InGaB2N4 (P3m1) | RPA@r2SCAN | E_f: -0.18 eV atom⁻¹
Mg3Y3RhCuZn (P-62c) | DFT (PBEsol) | N(E) within ~0.4 eV of EF: 0.719 states/eV per atom